Calculated properties

| formula | symmetry | system | functional | remark | result |
|---|---|---|---|---|---|
| (100)-oriented Si₀.₅Ge₀.₅ with a bare surface (tilted dimers, p(2×2) superstructure) | - | N atom (in FN; bonded to F, and to Si and Ge of the surface) of reacted NF3 (split into FN (on Ge and Si), F (on Si) and F (on Ge)), adsorption density 0.82 nm⁻² | PBEsol ΔSCF on r²SCAN+rVV10 geometries | not checked against measurements; one random arrangement of the alloy; other products may be lower; less sure, as electrons probably drifted into a level that the hole pulls down | nitrogen 1s core-electron binding energy shift (ΔCEBE) from N bonded to 3 F in gaseous NF₃ -10.38 eV |
| wurtzite aluminum nitride | - | H-Be pair (Hᵢ–Be_Al), charge 0, atom: N with 1 Be at 1.72 Å and 3 Al at 1.89 Å, 1.7 Å from the defect | HSE06 ΔSCF on r²SCAN geometries | such values missed their lab check | E_B(N 1s) − E_B(N 1s, perfect crystal) -0.20 eV |
| OH-terminated m-HfO₂(001) (7.6 bridging OH nm⁻²) | - | N atom (bonded to 2 H and N, and to Hf of the surface) of intact adsorbed N2H4, adsorption density 0.95 nm⁻² | HSE06 ΔSCF on r²SCAN+rVV10 geometries | not checked against measurements | ΔBE(N 1s) vs. N bonded to 2 H and N in N₂H₄(g) 0.37 eV |
| cubic scandium oxide | - | Zr-N pair (Zr_Sc–N_O), charge 0, on the Sc site with 6 O at 2.08 to 2.16 Å, atom: N with 1 Zr at 2.02 Å and 3 Sc at 2.08 to 2.16 Å, part of the defect | r²SCAN ΔSCF | such values missed their lab check | N 1s core-level shift with respect to N_O in the -1 charge state 0.64 eV; N 1s initial-state CLS vs. N_O (q = -1) 0.62 eV; N 1s XPS shift due to final-state effects (referenced to nitrogen substituting for oxygen in the -1 charge state) 0.02 eV |
| bare W(110) | - | N atom (bonded to N and O, and to 2 W of the surface) of intact adsorbed N2O, coverage 0.88 per nm² | PBEsol ΔSCF on r²SCAN+rVV10 geometries | not checked against measurements; at best metastable, as a reacted form is lower | core-level N 1s binding-energy shift (relative to N bonded to N and O in gaseous N2O, after adding the adsorbate-free surface's work function) -7.35 eV |
| Ru(0001), with a quarter layer of O in hcp hollows (2×2) | - | N atom (in C8H20N2Si; bonded to H, C and Si) of reacted SiH2(NHtBu)2 (split into C8H20N2Si (on O and Ru) and 2 × H (on Ru)), coverage 0.57 per nm² | PBEsol ΔSCF on r²SCAN+rVV10 geometries | not checked against measurements; other products may be lower | core-level N 1s binding-energy shift (relative to N bonded to H, C and Si in gaseous SiH2(NHtBu)2, after adding the adsorbate-free surface's work function) -0.63 eV |
| Si₃N₄ on polar-face GaN | - | N atom (bonded to 3 Si at 1.68 to 1.81 Å; 2.8 Å from the defect's centre; 5.1 Å into the amorphous Si3N4 from the interface at the Ga face (0001) of GaN) at an N dangling bond (backed by two Si) (charge -1; 3.2 Å into the amorphous Si3N4 from the interface at the Ga face (0001) of GaN) in a stack | r²SCAN ΔSCF on HSE06 geometries | atoms' shifts narrowly missed their lab check; one small model of the interface; the defect has rebonded away from its first site | XPS binding-energy shift of N 1s from the same atom's defect-free value -0.29 eV |
| bare Ir(111) slab | - | N atom (bonded to 2 C and Ta, and to Ir of the surface; one of 2 alike) of intact adsorbed Ta(NtBu)(NEt2)3, adsorption density 0.63 nm⁻² | RPBE ΔSCF on r²SCAN+rVV10 geometries | not checked against measurements | core-level N 1s binding-energy shift (relative to N bonded to 2 C and Ta in gaseous Ta(NtBu)(NEt2)3, after adding the adsorbate-free surface's work function) 0.67 eV |
| bare Cu2O(111) | - | N atom (in C8H21N2Si; bonded to H, C and Si; donating an H bond to O) of reacted SiH2(NHtBu)2 (split into C8H21N2Si (on Cu and O) and OH (with O from the slab, with no bond to the surface)), coverage 0.81 per nm² | r²SCAN ΔSCF on r²SCAN+rVV10 geometries | not checked against measurements; another termination may be more stable; the surface is metastable, as it has a lower form; includes a rearrangement of the slab; other products may be lower | core-level N 1s binding-energy shift (relative to N bonded to H, C and Si in gaseous SiH2(NHtBu)2) 0.01 eV; initial-state part of the N 1s shift (relative to N bonded to H, C and Si in gaseous SiH2(NHtBu)2) 1.52 eV; final-state (screening) part of the N 1s shift (relative to N bonded to H, C and Si in gaseous SiH2(NHtBu)2) -1.51 eV |
| bare Cu(111) | - | N atom (bonded to 3 C, and to Cu of the surface) of intact adsorbed (3-dimethylaminopropyl)dimethylindium, coverage 1.14 per nm² | RPBE ΔSCF on r²SCAN+rVV10 geometries | not checked against measurements; partly dissociated, with a bond stretched by over 18%; at best metastable, as a reacted form is lower | core-level N 1s binding-energy shift (relative to N bonded to 3 C and In in gaseous InMe2(dmp), after adding the adsorbate-free surface's work function) -1.24 eV |
| Al₀.₂₅Ga₀.₇₅N grown pseudomorphically on GaN(0001) | - | N atom (bonded to 1 Al at 1.89 Å and 3 Ga at 1.95 to 1.96 Å; 3.3 Å from the defect's centre; 4.1 Å into the Al0.25Ga0.75N from the interface at the N face (000-1) of GaN) at an N vacancy (charge 0; spin moment 1 μB; 4.1 Å into the Al0.25Ga0.75N from the interface at the N face (000-1) of GaN) in a stack | PBEsol ΔSCF on HSE06 geometries | atoms' shifts narrowly missed their lab check; one small model of the interface; the alloy is an ordered stand-in; the mean of any spin-split line | XPS binding-energy shift of N 1s from the same atom's defect-free value -0.17 eV |
| SiO₂ on polar-face Al₀.₂₅Ga₀.₇₅N | - | N atom (bonded to 1 Al at 1.88 Å and 3 Ga at 1.92 to 1.95 Å; 3.4 Å from the defect's centre; 3.9 Å into the Al0.25Ga0.75N from the interface at the metal face (0001) of Al0.25Ga0.75N) at a Ga dangling bond (backed by three N) with Si in place of the Ga (charge 0; 0.5 Å into the Al0.25Ga0.75N from the interface at the metal face (0001) of Al0.25Ga0.75N) in a stack | PBEsol ΔSCF on HSE06 geometries | atoms' shifts narrowly missed their lab check; one small model of the interface | XPS binding-energy shift of N 1s from the same atom's defect-free value -0.03 eV; N 1s core-level shift in the initial-state approximation, with respect to the same atom in the absence of the defect -0.06 eV; contribution of final-state screening to the nitrogen 1s XPS shift compared with the same atom without the defect 0.03 eV |
| β-silicon nitride | - | Ti-Si pair (Ti_Si–Si_N), charge +1, on the N site with 3 Si at 1.73 Å, atom: N with 2 Si at 1.71 Å and 1 Ti at 1.86 Å, 1.9 Å from the defect | HSE06 ΔSCF on r²SCAN geometries | such values missed their lab check | N 1s binding energy shift with respect to the corresponding site in the pristine bulk -0.11 eV; N 1s binding energy minus its site-averaged value in the defect-free lattice -0.01 eV |
| alpha-gallium nitride | - | vacancy-Sc pair (v_Ga–Sc_Ga), charge -3, atom: N with 2 Ga at 1.84 Å and 1 Sc at 1.93 Å, 1.9 Å from the defect | HSE06 ΔSCF on r²SCAN geometries | such values missed their lab check | E_B(N 1s) − E_B(N 1s, perfect crystal) -2.99 eV |
| Si2N2O on Si(001) | - | N atom (bonded to 3 Si at 1.69 to 1.83 Å; 3.5 Å from the defect's centre; 0.3 Å into the Si from the interface) at an N vacancy (charge +1; 3.2 Å into the amorphous Si2N2O from the interface) in a stack | r²SCAN ΔSCF on HSE06 geometries | atoms' shifts narrowly missed their lab check; one small model of the interface | XPS binding-energy shift of N 1s from the same atom's defect-free value 0.69 eV |
| bare Rh(111) | - | N atom (bonded to 2 C and Al, and to Rh of the surface; one of 3 alike) of intact adsorbed Al(NMe2)3, coverage 1.01 per nm² | RPBE ΔSCF on r²SCAN+rVV10 geometries | not checked against measurements | core-level N 1s binding-energy shift (relative to N bonded to 2 C and Al in gaseous Al(NMe2)3, after adding the adsorbate-free surface's work function) 0.21 eV |
| OH-terminated m-ZrO₂(1̄11) (4.5 bridging OH nm⁻²) | - | N atom (bonded to H and 2 C, and to Zr of the surface) of intact adsorbed HNMe2, adsorption density 0.75 nm⁻² | r²SCAN ΔSCF on r²SCAN+rVV10 geometries | not checked against measurements | N 1s core-electron binding-energy shift relative to N with H and 2 C neighbours in gas-phase HNMe2 -0.25 eV; initial-state part of the N 1s shift (relative to N bonded to H and 2 C in gaseous HNMe2) 1.40 eV; final-state (screening) part of the N 1s shift (relative to N bonded to H and 2 C in gaseous HNMe2) -1.65 eV |
| Ge(100)-p(2×2) (clean, buckled dimers) | - | N atom (in H3N2; bonded to 2 H and N, and to Ge of the surface) of the adsorbed product of the step N2H4 → NHNH2* + H* (N2H4 dissociates at a bond to H), adsorption density 0.78 nm⁻² | HSE06 ΔSCF on r²SCAN+rVV10 geometries | not checked against measurements; the product may have lower forms | ΔBE(N 1s) vs. N bonded to 2 H and N in N₂H₄(g) 0.07 eV |
| amorphous InGaZnO₄ surface with OH at an areal density of 6.9 nm⁻² | - | N atom (in C10H31N5Ta; bonded to 2 C and Ta, and to Ga of the surface) of reacted Ta(NMe2)5 (turned into C10H31N5Ta (with H from the slab, on Ga and O)), adsorption density 0.86 nm⁻² | r²SCAN ΔSCF on r²SCAN+rVV10 geometries | not checked against measurements; one small patch, and a learned potential made the glass; the surface is metastable, as it has a lower form; other products may be lower | N 1s core-level shift referenced to N with 2 C neighbours and one Ta neighbour in Ta(NMe2)5 vapour, averaged over 5 such atoms 0.53 eV; ground-state (initial-state) contribution to the N 1s binding-energy shift relative to N bonded to 2 C and Ta in gaseous Ta(NMe2)5, averaged over 5 such atoms 1.38 eV; final-state (screening) part of the N 1s shift relative to N bonded to 2 C and Ta in gaseous Ta(NMe2)5, a mean over 5 such atoms -0.85 eV |
| BN | F-43m | Be on B's site next to a vacancy of N, charge 0, atom: N with 3 B at 1.52 to 1.54 Å and 1 Be at 1.63 Å, 1.6 Å from the defect | HSE06 ΔSCF on r²SCAN geometries | such values missed their lab check | E_B(N 1s) − E_B(N 1s, perfect crystal) -0.98 eV |
| α-cristobalite SiO2(101) with 4.9 single silanols per nm² | - | N atom (in C7H11NZr; bonded to 2 C and Zr; accepting an H bond from O) of the adsorbed product of the step O-Zr(C5H5)(NMe2)2* + H → O-Zr(C5H5)(NMe2)* + HNMe2 (earlier: ZrCp(NMe2)3 binds at O-H and loses NMe2 as HNMe2), coverage 0.61 per nm² | HSE06 ΔSCF on r²SCAN+rVV10 geometries | not checked against measurements; the product may have lower forms | N 1s core-level binding-energy shift relative to N bonded to 2 C and Zr in gaseous ZrCp(NMe2)3, averaged over 3 such atoms 0.13 eV |
| Si4O5N2 on Si(001) | - | N atom (bonded to 3 Si at 1.75 to 1.88 Å; 2.9 Å from the defect's centre; 2.0 Å into the amorphous Si4O5N2 from the interface) at an N vacancy (charge 0; spin moment 1 μB; 1.6 Å into the amorphous Si4O5N2 from the interface) in a stack | PBEsol ΔSCF on HSE06 geometries | atoms' shifts narrowly missed their lab check; one small model of the interface; the mean of any spin-split line; the carrier is trapped on other atoms nearby | ΔBE(N 1s) vs. the interior mean of defect-free amorphous Si₄O₅N₂ 0.03 eV |
| Si3N4 on the polar faces of Al0.25Ga0.75N | - | N atom (bonded to 2 Al at 1.83 to 2.02 Å and 2 Ga at 1.90 Å; 4.6 Å from the defect's centre; 1.3 Å into the Al0.25Ga0.75N from the interface at the N face (000-1) of Al0.25Ga0.75N) at an N vacancy (charge 0; spin moment 1 μB; 5.8 Å into the Al0.25Ga0.75N from the interface at the N face (000-1) of Al0.25Ga0.75N) in a stack | HSE06 ΔSCF | atoms' shifts narrowly missed their lab check; one small model of the interface; the mean of any spin-split line | XPS binding-energy shift of N 1s from the same atom's defect-free value 0.89 eV |
| clean NiSi(010) slab (Miller indices referred to the Pnma cell with b shortest) | - | N atom (in C2H6N; bonded to 2 C, and to Si and Ni of the surface) of reacted Ta(NMe2)5 (split into C8H24N4Ta (on Ni and Si) and C2H6N (on Ni and Si)), adsorption density 0.44 nm⁻² | PBEsol ΔSCF on r²SCAN+rVV10 geometries | not checked against measurements; the thin slab distorts; the surface is metastable, as it has a lower form; other products may be lower | core-level N 1s binding-energy shift (relative to N bonded to 2 C and Ta in gaseous Ta(NMe2)5, a mean over 5 such atoms, after adding the adsorbate-free surface's work function) 0.75 eV |
| OH-terminated anatase TiO₂(001) (4.7 terminal OH nm⁻²) | - | N atom (in C11H24N3Zr; bonded to H, 2 C and Zr) of reacted ZrCp(NMe2)3 (turned into C11H24N3Zr (with H from the slab, on O)), adsorption density 0.78 nm⁻² | PBEsol ΔSCF on r²SCAN+rVV10 geometries | not checked against measurements; the real surface's full reconstruction is left out; other products may be lower | N 1s core-level binding-energy shift relative to N bonded to 2 C and Zr in gaseous ZrCp(NMe2)3, averaged over 3 such atoms 2.11 eV |
| monoclinic HfO2(010) between TiN(001) electrodes | - | N atom (bonded to 5 Ti at 2.01 to 2.11 Å; 2.2 Å from the defect's centre; 2.0 Å into the electrode from the electrode's outer plane) at a Ti vacancy (4.2 Å into the electrode from the electrode's outer plane) in a stack | LAK ΔSCF on r²SCAN geometries | atoms' shifts narrowly missed their lab check; one small model of the interface; the stack has a lower, rebuilt form | XPS binding-energy shift of N 1s from the same atom's defect-free value -0.61 eV |
| HfSiO4 | I41/amd | F on O's site next to N on O's site, charge 0, atom: N with 1 Si at 1.62 Å and 2 Hf at 2.08 to 2.13 Å, part of the defect | HSE06 ΔSCF on r²SCAN geometries | such values missed their lab check | N 1s core-level shift with respect to N_O in the -1 charge state 0.78 eV |
| GaN(11̄00)–SiO₂ interface structure | - | N atom (bonded to 1 Si at 1.76 Å and 3 Ga at 1.92 to 2.02 Å; 2.0 Å from the defect's centre; 0.9 Å into the GaN from the interface) at a Ga dangling bond (backed by three N) (charge 0; spin moment 1 μB; 0.6 Å into the GaN from the interface) in a stack | r²SCAN ΔSCF on HSE06 geometries | atoms' shifts narrowly missed their lab check; one small model of the interface; the mean of any spin-split line | N 1s core-level shift (CLS) from the mean binding energy inside the GaN in the absence of the defect -0.07 eV |
| Si(100)-2×1 surface saturated with H–Si–Si–OH dimers, all oriented the same way within a row | - | N atom (in C6H19AlN3; bonded to 2 C and Al) of reacted Al(NMe2)3 (turned into C6H19AlN3 (with H from the slab, on O)), adsorption density 0.85 nm⁻² | HSE06 ΔSCF on r²SCAN+rVV10 geometries | not checked against measurements; the surface is metastable, as it has a lower form; other products may be lower | binding-energy shift of the N 1s photoelectron peak relative to N attached to 2 C and one Al in gaseous tris(dimethylamino)alane -0.90 eV |
| bare MgO(100) | - | N atom (in a molecule with no bond to the surface; bonded to H and 2 Si) of intact adsorbed SiMe3(NHSiMe3), coverage 0.71 per nm² | PBEsol ΔSCF on r²SCAN+rVV10 geometries | not checked against measurements | ΔE_B(N 1s) vs. gas-phase SiMe3(NHSiMe3) N bonded to H and 2 Si -0.46 eV |
| GaN(0001)–Al₂SiO₅ interface structure | - | N atom (bonded to 3 Ga at 1.85 to 1.86 Å; 0.0 Å from the defect's centre; 1.1 Å into the GaN from the interface at the N face (000-1) of GaN) at an N dangling bond (backed by three Ga) (charge -1; 1.1 Å into the GaN from the interface at the N face (000-1) of GaN) in a stack | r²SCAN ΔSCF on HSE06 geometries | atoms' shifts narrowly missed their lab check; one small model of the interface | XPS binding-energy shift of N 1s from the same atom's defect-free value -2.60 eV |
| carbon (C) | Fd3̄m, no. 227 | N-Al pair (N_C–Al_C), charge -2, atom: N with 2 C at 1.36 Å and 1 Al at 1.68 Å, part of the defect | PBEsol ΔSCF on r²SCAN geometries | such values missed their lab check; one k-point can split like atoms by about 0.3 eV | N 1s core-level shift with respect to N_C in the +1 charge state -8.06 eV |